## GeBi2Se2Te2 in I-4m2
LDA results
enthalpy of formation: -0.12 eV/atom

## Ni2OTe in #156
PBE results
remark: doubtful: it includes the strain energy of another functional's geometry
enthalpy of formation: -0.17 eV/atom